DFT results

## 4H-SiC (P63mc), S on C's site next to Ti on Si's site, 4H polytype, charge +1, spin 1/2, on the quasi-cubic site of C and the quasi-cubic site of Si, about Cs symmetry, nucleus: Si with 4 C at 1.83 to 1.91 Å, 3.23 Å from the atom with the most spin, mean of 2 alike
DD-PBE0 on HSE06 geometries results
remark: not fully relaxed; the isotropic part lacks core polarization
isotropic hyperfine constant a(²⁹Si): -12.4 MHz
axial component b of the ²⁹Si hyperfine tensor (A∥ = a + 2b): -0.95 MHz

## diamond cubic silicon (Fd3̄m), Ga_Si–S_Si, charge 0, spin 1/2, about C3v symmetry, nucleus: Si with 4 Si at 2.36 Å, 5.88 Å from the atom with the most spin, mean of 3 alike
hybrid DFT (HSE06) results
remark: probably depends on the cell's size; the isotropic part lacks core polarization
isotropic hyperfine constant a(²⁹Si): -16.5 MHz
axial component b of the ²⁹Si hyperfine tensor (A∥ = a + 2b): -0.27 MHz